Calculated properties

tetragonal V3B2 (P4/mbm), cadmium incorporated on the vanadium sublattice (12-fold site), 1 in every 18 substituted by r2SCAN -> unit cell dimension a 5.736 Å, c-axis length 3.027 Å, average bond length at the dopant site (12 nearest neighbors) 2.572 Å, relative change in mean atomic volume 1.979 %